PBEsol predicts that hexagonal ZnO (P6_3mc) (B4 structure, fully relaxed (pure) shear in the (10-10)[-12-10] system) has a τ_true at shear strain γ = 21% of 6.64 GPa, a τ_true at shear strain γ = 24.5% of 6.91 GPa and a τ_true at shear strain γ = 28% of 6.63 GPa. r²SCAN gives an ordered alloy formed by replacing 1 out of every 32 Si atoms with Ge in Si (Fd-3m) (electrically neutral I-43m cell of Si31Ge, shear loading along [11-2] on (111), fully relaxed apart from the imposed shear) a τ_true at shear strain γ = 21% of 8.12 GPa, a τ_true at shear strain γ = 24.5% of 8.55 GPa, a τ_true at shear strain γ = 28% of 8.92 GPa, a τ_true at shear strain γ = 31.5% of 9.16 GPa, a τ_true at shear strain γ = 33.2% of 9.14 GPa and a τ_true at shear strain γ = 34.1% of 9.10 GPa. RPBE predicts that orthorhombic NiSi (Pnma) (MnP-type cell with c > a > b, [010] shear loading on (001), otherwise stress-free) (remark: not well converged with the k-mesh, so an early peak may not be real) has a τ_true at shear strain γ = 1.4% of 1.43 GPa, a τ_true at shear strain γ = 3.5% of 3.48 GPa, a τ_true at shear strain γ = 7% of 6.24 GPa, a τ_true at shear strain γ = 8.8% of 7.06 GPa, a τ_true at shear strain γ = 9.6% of 7.18 GPa and a τ_true at shear strain γ = 10.1% of 6.90 GPa. RPBE gives cubic GaAs (F-43m) (pure shear stress on the (110) plane in the [1-10] direction) a τ_true at shear strain γ = 21% of 5.01 GPa, a τ_true at shear strain γ = 24.5% of 5.51 GPa, a τ_true at shear strain γ = 28% of 5.85 GPa, a τ_true at shear strain γ = 31.5% of 6.02 GPa, a τ_true at shear strain γ = 35% of 6.02 GPa and a τ_true at shear strain γ = 38.5% of 5.99 GPa.